First-principles data

At the r2SCAN+rVV10 level, a silver atom occupying a zinc lattice site in MgZnSe2 (space group P-4m2, No. 115) (an ordered alloy) shows a closest silver–selenium distance, charge state 0 of 2.59 angstrom, a displacement of Ag from the lattice site in charge state 0 of 0.03 angstrom, a closest silver–selenium distance, charge state -1 of 2.63 angstrom and a displacement of Ag from the lattice site in charge state -1 of 0.02 angstrom. According to HSE, a silver atom occupying a germanium lattice site in cristobalite-like GeSe2 (space group I-42d, No. 122) (remark: this charge state isn't settled) has a closest silver–selenium distance, charge state -3 of 2.62 angstrom and a displacement of Ag from the lattice site in charge state -3 of 0.02 angstrom.